First-principles data

1. O vacancy with added H near the interface of SiO2 on the polar faces of 4H-SiC, 5.0 Å inside the amorphous SiO2 layer from interface 1, which it forms with the Si face ((0001)) of 4H-SiC: HISS (remark: one site in one model; the passivant doesn't stay bonded at the defect; its depth differs with its charge; not checked against measurements) energy required to remove the H atom to a free neutral atom at fixed defect charge +2 1.60 eV